compound; case; method; remark; lower limit of log10 of the uptake rate on Ru(0001) over that on SiOCH (250 °C); lower limit of log10 of the uptake rate on Ru(0001) over that on SiOCH (350 °C); upper limit of log10 of the uptake rate on Ru(0001) over that on SiOCH (250 °C); upper limit of log10 of the uptake rate on Ru(0001) over that on SiOCH (350 °C)
bare Ru(0001) surface versus a methylated amorphous SiO2 surface used to model SiOCH, with 2.8 Si-CH3 and 1.4 OH per nm²; "initial uptake of tricarbonyl(trimethylenemethane)ruthenium after the inhibitor acetic acid (100 Pa; a layer with a one-molecule gap in each cell wherever it stays, which leaves SiOCH with none), precursor partial pressure 10 Pa"; transition-state theory on optB88-vdW//r²SCAN+rVV10 (no better than guessing on published processes); "r2SCAN+rVV10 missed its lab check on sticking probabilities; first steps on ideal surfaces, not a film's selectivity; one patch of a glass that a learned potential made; the limits are for a further step that takes 1 s or no time; the slab may have a lower form; this approach missed its lab check on selectivity; uptake on Ru(0001) is rough; uptake on SiOCH may be too low"; -14.0; -11.9; -12.4; -8.4